Computed values

The reaction O-H* + RuO4 → O-RuO3(OH)* at a full inhibitor layer of (dimethylamino)trimethylsilane (bound by SiMe3(NMe2) + H* → SiC3H9* + C2H7N; 2.8 per nm²), less one molecule per cell, on amorphous SiO2 with 4.1 OH/nm² (surface cell area 1.45 nm²) was studied in HSE06-D3(BJ)//r2SCAN+rVV10 (remark: not checked against measurements; its electronic state is in doubt; one patch of a glass that a learned potential made; the slab has a lower form), where its reaction energy from the separated reactants to the adsorbed products equals 0.77 eV.
the reaction HCOOH* → HCO* + OH* on Ru(10-15) precovered with 0.6 cymene per nm² (1.69 nm² cell, cymene: p-cymene) was studied in optB88-vdW//rev-vdW-DF2 (remark: not checked against measurements; an adsorbed state may be short-lived; the search may have missed a lower arrangement of the layer), where its ΔE of reaction with adsorbates at infinite separation equals -0.89 eV.
Within optB88-vdW//r2SCAN+rVV10, the reaction HfCp(NMe2)3 → C11H22HfN3* + H* (by C-H scission; HfCp(NMe2)3 = (cyclopentadienyl)tris(dimethylamido)hafnium) at a full inhibitor layer of ethanethiol (bound by EtSH → C2H5S* + ½ H2; 6.1 per nm²) on bare W(110) (1.48 nm² cell) (remark: not checked against measurements; a product has no bond to the surface, and might desorb) is found to have a reaction energy from the separated reactants to the adsorbed products of 0.57 eV.
Within rev-vdW-DF2 on r2SCAN+rVV10 geometries, the reaction Al-O + HF → Al-F + H-O of one molecule with one Al-O bond in amorphous HfAl2O5 network (one scissile bond of 1.8 Å selected for a low-lying transition state, with 4 O around the target Al and 3 Al around the leaving O, whose other bonds are at 120° and 131° to it) (remark: the same calculation in r2SCAN+rVV10 missed its lab check on reaction energies; a learned potential made the glass; other bonds change too; the search is unsure in glasses with a metal; the molecule falls apart with no barrier; includes a lasting rearrangement of the glass) is found to have a Δ_rE relative to the infinitely separated molecule and glass, negative if exoergic of -1.08 eV.
the elementary step Mo(CO)2(NO)* + * → Mo(CO)(NO)* + CO* on Mo(110) was studied in r2SCAN+rVV10//rev-vdW-DF2 (remark: this method puts whole depositions too far uphill), where its ΔE of reaction with adsorbates at infinite separation equals 0.06 eV.
Within r2SCAN+rVV10, the reaction Ge2H5* → GeH2* + GeH3* (decomposition of an adsorbed fragment; the group's GeH3 moves to a surface Si atom that is bonded to its site, and its Ge atom bonds to a surface Si atom that is bonded to its site) at neighbouring atoms of two dimers in one row (Si-Ge2H5 and Si-H) on otherwise clean Si(001)-2×1 (2.36 nm² cell) (remark: not checked against measurements) is found to have a reaction energy for forming the product at the most favourable site found of -1.09 eV.
Within HSE06-D3(BJ)//r2SCAN+rVV10, the reaction [C2F3O2]* + HfCp(NMe2)3 → NMe2* + [C2F3O2]Hf(C5H5)(NMe2)2 (HfCp(NMe2)3 = (cyclopentadienyl)tris(dimethylamido)hafnium) at a full inhibitor layer of CF3COOH (bound by CF3COOH + NH2* → C2O2F3* + NH3; 3.4 per nm²), less one molecule per cell, on amorphous Si3N4 with 4.3×10¹⁴ cm⁻² NH2 and 4.3×10¹⁴ cm⁻² NH (surface cell area 1.16 nm²) (remark: not checked against measurements; its edge-sharing tetrahedra may be unusually reactive; one patch of a glass that a learned potential made; the slab has a lower form) is found to have a reaction energy from the separated reactants to the adsorbed products of -1.44 eV and a ΔE, separated reactants → separated products of -0.64 eV.
Within RPBE//rev-vdW-DF2, the RhCl(PF3)2 + AlCl2 → Rh(PF3)2 + AlCl3 reaction with all species adsorbed on Al/Rh-terminated RhAl(110) (remark: this method puts whole depositions too far uphill) is found to have a ΔE of reaction with adsorbates at infinite separation of -0.72 eV.
the reaction Ni(Cp)* → Ni* + (Cp)* on Si-terminated NiSi2(111) was studied in RPBE//rev-vdW-DF2 (remark: this method puts whole depositions too far uphill), where its ΔE of reaction with adsorbates at infinite separation equals 0.17 eV.
Al(C2H5)2Cl* → Al(C2H5)Cl* + C2H5* on Al/Ni-terminated NiAl(110) was studied in r2SCAN+rVV10//rev-vdW-DF2 (remark: this method puts whole depositions too far uphill), where its ΔE of reaction with adsorbates at infinite separation equals 0.03 eV.
Within optB88-vdW//rev-vdW-DF2, the reaction CH2CHCHC* → CHCHCHC* + H* on Al/Ir-terminated IrAl(110) (remark: not checked against measurements) is found to have a ΔE of reaction with adsorbates at infinite separation of -0.04 eV.
Within rev-vdW-DF2//r2SCAN+rVV10, the reaction [C5H7O2]* + MoCl5 → Cl* + [C5H7O2]MoCl4* at a full inhibitor layer of acetylacetone (enol) (bound by Hacac + OH* → C5H7O2* + H2O; 3.1 per nm²) on amorphous Ta2O5 with 4.7 OH/nm² (surface cell area 1.27 nm²) (remark: not checked against measurements; in the adsorbed product the ligand only bridges to the surface; one patch of a glass that a learned potential made; the slab has a lower form) is found to have a reaction energy from the separated reactants to the adsorbed products of -0.47 eV.
the dissociation of MoO2* into MoO* and O* on the Si-terminated (112) surface of tetragonal MoSi2 precovered with 16.9 Si/nm² (supercell area of 1.24 nm²) was studied in r2SCAN+rVV10//rev-vdW-DF2 (remark: this method puts whole depositions too far uphill; the surface itself rearranges; the layer rearranges into a lower form than its reference; the layer has a lower arrangement that the search missed), where its ΔE of reaction with adsorbates at infinite separation equals -0.13 eV.
the elementary step C2H5* + * → CH3* + CH2* on Cu(111) was studied in RPBE//rev-vdW-DF2 (remark: not checked against measurements), where its ΔE of reaction with adsorbates at infinite separation equals 1.22 eV.
Within r2SCAN+rVV10//rev-vdW-DF2, the reaction cyclo[C(CH2CH3)CH2CH2CH2CH]* → cyclo[C(CH2CH3)CH2CH2CHCH]* + H* on Ru/Si-terminated CsCl-type RuSi(110) (remark: not checked against measurements) is found to have a ΔE of reaction with adsorbates at infinite separation of 0.31 eV.
Within r2SCAN+rVV10//rev-vdW-DF2, the reaction iPr-amd* → CH3CH(CH2)NC(CH3)NCH(CH3)CH3* + H* on Al/Co-terminated CoAl(110) (iPr-amd: N,N'-diisopropylacetamidinate) (remark: not checked against measurements; the slab's lower magnetic state isn't used) is found to have a ΔE of reaction with adsorbates at infinite separation of -0.93 eV.
Within rev-vdW-DF2, Ta(NH)I(ads) → TaI(ads) + NH(ads) on ε-TaN(10-11) (N termination) (remark: this method puts whole depositions too far uphill) is found to have a ΔE of reaction with adsorbates at infinite separation of 0.31 eV.
Within optB88-vdW//rev-vdW-DF2, the reaction Mo(NH3)(Cp)* → Mo(NH3)* + (Cp)* on Mo/N-terminated β-Mo2N(001) (remark: this method puts whole depositions too far uphill) is found to have a ΔE of reaction with adsorbates at infinite separation of 0.04 eV.
Within rev-vdW-DF2, CH3C(O)CHC(CH2)O* → CH2C(O)CHC(CH2)O* + H* on Pt(111) (remark: not checked against measurements) is found to have a ΔE of reaction with adsorbates at infinite separation of -0.08 eV.
Within RPBE//rev-vdW-DF2, the reaction Al(acac)(CH3)* → Al(CH3)* + acac* on Rh(211) (acac: acetylacetonate) (remark: this method puts whole depositions too far uphill) is found to have a ΔE of reaction with adsorbates at infinite separation of 0.09 eV.
the conversion of cyclo[CH(SiI3)CHCHCHCH]* to cyclo[CH(SiI2)CHCHCHCH]* + I* over RhSi(011) (MnP prototype, Si-terminated, axes b < a < c) was studied in r2SCAN+rVV10//rev-vdW-DF2 (remark: not checked against measurements), where its ΔE of reaction with adsorbates at infinite separation equals -2.25 eV.
the Ni(111) surface reaction cyclo[CH2CH2CH2CHCHCH]* → 1,3-cyclohexadiene* + H* (chd: 1,3-cyclohexadiene) was studied in r2SCAN+rVV10//rev-vdW-DF2 (remark: not checked against measurements), where its ΔE of reaction with adsorbates at infinite separation equals -0.04 eV.
the reaction CH3NH* → CH3N* + H* on Si/Ti-terminated Ti5Si3(0001) was studied in r2SCAN+rVV10//rev-vdW-DF2 (remark: not checked against measurements; run without spin, with rev-vdW-DF2's change with spin added; the program warned about an electronic state), where its ΔE of reaction with adsorbates at infinite separation equals -2.00 eV.
Within rev-vdW-DF2, the splitting of adsorbed SiBrCl2 into adsorbed SiBrCl and one chlorine adatom on the silicon-terminated (210) face of TiSi (axis lengths b < c < a) (remark: not checked against measurements) is found to have a ΔE of reaction with adsorbates at infinite separation of -0.15 eV.